First-principles data

r2SCAN meta-GGA predicts that orthorhombic La3AgSi2 (lanthanum silver silicide) (Pnma) has a net magnetic moment μ of 0.31 μ_B/atom.

r2SCAN meta-GGA predicts that triclinic NaNpO2(AsO4) (P-1) has a net magnetic moment μ of 0.11 μ_B/atom.

r2SCAN meta-GGA gives orthorhombic intermetallic Cr5Rh (Cmmm) a net magnetic moment μ of 0.53 μ_B/atom.

r²SCAN+rVV10 predicts that Y6CuSb2 (P-62m) has a net magnetic moment μ of 0.59 μ_B/atom.

r2SCAN meta-GGA gives trigonal Li3GdAs2 (lithium gadolinium arsenide) (P-3m1) a net magnetic moment μ of 0.00 μ_B/atom.

r²SCAN+U+rVV10 predicts that rhombohedral In2GaCrCl6 (indium gallium chromium chloride) (R-3) has a net magnetic moment μ of 0.00 μ_B/atom.

r²SCAN+U+rVV10 gives trigonal LiTl2MnCl6 (lithium thallium manganese chloride) (P-3m1) a net magnetic moment μ of 0.40 μ_B/atom.

r²SCAN+U+rVV10 gives monoclinic MnPaI6 (manganese protactinium iodide) (C2/m) a net magnetic moment μ of 0.75 μ_B/atom.

r2SCAN meta-GGA predicts that rhombohedral copper trifluoride (CuF3) (R-3c) has a net magnetic moment μ of 0.00 μ_B/atom.

r2SCAN meta-GGA predicts that LaYSc3 (C2/m) has a net magnetic moment μ of 0.04 μ_B/atom.

r2SCAN meta-GGA gives Rb2Mg3HgF12 (R-3m) a net magnetic moment μ of 0.11 μ_B/atom.

r2SCAN meta-GGA gives tetragonal intermetallic Sc5Co4Zn (P4/mmm) a net magnetic moment μ of 0.00 μ_B/atom.